Q: What does ωB97M-V//r2SCAN+rVV10 give for the reaction O-H* + Hf(NMe2)4 → O-Hf(NMe2)3* + HNMe2 (Hf(NMe2)4 = tetrakis(dimethylamido)hafnium) at a full inhibitor layer of (3-aminopropyl)triethoxysilane (bound by APTES + H* → SiC7H18NO2* + C2H6O; 1.7 per nm²), less one molecule per cell, on amorphous HfO2 film surface with an areal OH density of 6.7/nm² (1.19 nm² periodic slab model) (remark: not checked against measurements; one patch of a glass that a learned potential made; the reference layer relaxed to a lower form)?
A: The ΔE‡ relative to the separated reactants is -1.18 eV, the E_TS − E_IS, with the adsorbed state as initial state (IS) is 0.40 eV, the ΔE_TS, inhibited minus uninhibited surface, each at its best site is 0.95 eV, the final-state energy with products adsorbed, relative to reactants at infinite separation is -2.21 eV and the reaction energy from the separated reactants to the separated products is -1.52 eV.

Q: What does rev-vdW-DF2//r2SCAN+rVV10 give for the reaction Hf(NMe2)4 → C8H23HfN4* + H* (by C-H scission; Hf(NMe2)4 = tetrakis(dimethylamido)hafnium) at a full inhibitor layer of aniline (bound by aniline → C6H6N* + ½ H2; 3.7 per nm²), less one molecule per cell, on bare Cu(110) (1.08 nm² cell) (remark: not checked against measurements)?
A: The ΔE‡ relative to the separated reactants is -0.53 eV, the E_TS − E_IS, with the adsorbed state as initial state (IS) is 0.60 eV and the final-state energy with products adsorbed, relative to reactants at infinite separation is -0.56 eV.